First-principles data

formula, space group, case, method, remark, result
amorphous In-Ga-Zn oxide (In:Ga:Zn = 2:1:1), -, "O atom (bonded to 2 In, 1 Ga and 1 Zn; to 1 In, 1 Ga and 1 Zn without the defect; 2.77 Å from the defect) at an O vacancy (charge +2; the missing O was bonded to 1 In and 2 Ga; nearest metals Ga at 2.3 Å, In at 2.5 Å, Ga at 2.6 Å, In at 3.1 Å and In at 3.6 Å)", r2SCAN meta-GGA, "not checked against measurements; a learned potential made the glass; without the cell's charged background, about 0.2 eV higher per unit of positive charge; with the core hole its sign may differ", "ΔEB(O 1s, initial state) with respect to the pristine-film O average -0.13 eV; initial-state oxygen 1s core-electron binding energy minus that of the same atom without the defect -0.11 eV"
wurtzite AlN, P63mc, "Ag on Al's site, charge -2", HSE06 hybrid DFT, "from a small supercell, whose images affect the defect strongly", on-site IFC of Ag (softest axis) 7.1 eV/Å²; intermediate principal value of the onsite force-constant tensor Φii of the silver atom 7.1 eV/Å²; largest eigenvalue of the on-site force-constant matrix of Ag 8.6 eV/Å²
amorphous InGaZnO4, -, "Zn atom (bonded to 4 O; 3.94 Å from the defect) at interstitial H (charge -1; as H on metal; nearest metals In at 1.8 Å, Zn at 2.0 Å, In at 2.2 Å, In at 2.7 Å and Zn at 2.8 Å)", HSE06 on r2SCAN geometries, such values missed their lab check; a learned potential made the glass; usually not the lowest form at this charge, ⁶⁷Zn quadrupolar coupling constant C_Q -30.3 MHz
interstitial O in amorphous In2O3, -, "at a site where it rests at charge 0 as a peroxide ion, with O bonded to In at 2.12 Å, In at 2.20 Å, and O bonded to In at 2.17 Å, In at 2.21 Å", r2SCAN meta-GGA, "a learned potential made the glass; not checked against measurements, and a related check on crystals missed; the RPA puts such levels lower in energy; one site in one model", (0/2-) level's depth below the conduction band minimum 0.18 eV
a-In–Ga–Zn–O with cation ratio In:Ga:Zn = 4:2:3, -, "mean spectrum of 8 random O atoms, pristine, quenched model 2, 1 eV broadening, energies calibrated against the measured ZnO peak", r2SCAN with half a core hole, such values missed their lab check; a learned potential made the glass, oxygen K-edge photoabsorption onset (defined by σ reaching 0.25 Mb) 531.47 eV; O K-edge XAS centroid (528–548 eV) 538.67 eV; location of the 1st of 2 maxima in the O K-edge absorption cross-section 536.8 eV; O K-edge XAS peak position (peak 2 of 2) 538.7 eV
"methylated a-SiO2 slab modeling SiOCH, bearing 2.8 Si-CH3 groups and 1.4 OH groups per nm²", -, "reaction [C4H11O3Si]* + Ru(tmm)(CO)3 → [C4H11O3Si]Ru(tmm)(CO)2* + CO (Ru(tmm)(CO)3 = tricarbonyl(trimethylenemethane)ruthenium) at a full inhibitor layer of butyltrihydroxysilane (bound by Si(nBu)(OH)3 → SiC4H11O3* + H*; 2.8 per nm²), less one molecule per cell,, 1.45 nm² periodic slab, gas held at 10 Pa", transition-state theory on r2SCAN+rVV10, not checked against measurements; an unconfirmed saddle; one patch of a glass that a learned potential made; the slab may have a lower form; with estimated vibrations, "lg(r_net / s⁻¹) per site, competing pathways excluded, T = 150 °C -15.8; lg(r_net / s⁻¹) per site, competing pathways excluded, T = 250 °C -12.9; lg(r_net / s⁻¹) per site, competing pathways excluded, T = 350 °C -10.9"
N on O's site in amorphous In-Ga-Zn oxide (In:Ga:Zn = 5:1:3), -, mean over sites, HSE06 hybrid DFT, "a learned potential made the glass; not checked against measurements, and a related check on crystals missed", (1+/1-) level relative to the valence band maximum 1.56 eV
gas-phase dissociative ionization e⁻ + Hf(OMe)4(NHMe2) → Hf(OMe)4⁺ + HNMe2 + 2 e⁻, -, -, B2GP-PLYP-D3(BJ)//ωB97X-D3(BJ), not checked against measurements, thermochemical threshold at 0 K 9.99 eV